tetragonal copper(I) chloride (CuCl) (space group P4$_{2}$/ncm) / PBE+D3(BJ) / computed band gap 2.19 eV [measured: CuCl (γ, cubic): band gap = 3.4 eV (direct, at low temperature)]